First-principles data

When the (11-20) surface of InAl4AsSb4 in R3m (8.7 Å film) is calculated with DFT (PBEsol), the ionization energy is 4.92 eV. We ran SCAN+rVV10 on the (11-20) surface of rhombohedral AlBN2 in R3m (7.1 Å thick) and found that its ionization energy is 5.05 eV. When the (010) surface of monoclinic Ba2AlSiP in P2_1/m (4.3 Å thick) is calculated with DFT (r2SCAN), the ionization energy is 2.09 eV. We ran DFT-LDA on the (010) surface of Sc3NO3 in P21/m (6.3 Å film) and found that its ionization energy is 5.22 eV. We ran DFT (r2SCAN) on the (010) surface of monoclinic Sc3AsTe3 in P2_1/m (3.9 Å thick) and found that its ionization energy is 5.44 eV. When the (100) surface of orthorhombic bismuth aluminum oxide (BiAlO3) in Pnma (5.4 Å thick) is calculated with BEEF-vdW, the ionization energy is 5.35 eV. We ran r2SCAN+D3(BJ) on a 2D sheet of trigonal Nb3TeCl7 in P-3m1 (number of layers: 2) and found that its ionization energy is 5.38 eV. We ran sX-LDA on the (10-10) surface of ε-In2S3 (7.6 Å thick) and found that its ionization energy is 7.01 eV.